{"compound": "Zn3Cd3SeTe5", "space_group": "P2/m, No. 10", "method": "MS-PBEl", "density of states within about 0.4 eV of the Fermi level [states/eV per atom]": 0.338}